| compound | symmetry | case | method | remark | residual resistivity in the dilute limit [μΩ cm per at.%] |
|---|---|---|---|---|---|
| cobalt disilicide | Fm-3m | vacancy–W defect pair (V_{Co}–W_{i}), in a hole beside the vacant site | RPBE + defect scattering theory | not checked against measurements | 23.7 |